We ran DFT (r2SCAN) on hexagonal Mg<sub>14</sub>ZnSi (space group P-6m2) and found that its absorption cross section per unit volume of a small sphere in water from 400 to 700 nm is 5.4 μm²/μm³ and its absorption cross section per unit volume of a small sphere in water from 700 to 1350 nm is 1.5 μm²/μm³.
We ran r2SCAN+rVV10 on monoclinic Hg<sub>3</sub>Ga<sub>2</sub>I<sub>2</sub> (space group P2/m) and found that its plasma energy is 3.11 eV, its root mean square (RMS) electron velocity on the Fermi surface is 7.54 ×10⁵ m/s, its λ × ρ<sub>0</sub> is 40.6 ×10⁻¹⁶ Ω m², its lowest plasma frequency ω<sub>p</sub> is 1.48 eV, its maximum plasma energy ħω_p is 4.80 eV and its ρ × λ (best axis) is 18.0 ×10⁻¹⁶ Ω m².
When cubic ErTl<sub>3</sub> (space group Pm-3m) is calculated with DFT (r2SCAN), the absorption cross section per unit volume of a small sphere in water from 400 to 700 nm is 15 μm²/μm³ and the absorption cross section per unit volume of a small sphere in water from 700 to 1350 nm is 2.6 μm²/μm³.
When MgRhIn4 (space group I4/mcm) is calculated with DFT (r2SCAN), the rhodium 4d density of states at the Fermi energy per eV per rhodium atom is 0.40, the indium 5s density of states at the Fermi energy per eV per indium atom is 0.095 and the indium 5p density of states at the Fermi energy per eV per indium atom is 0.39.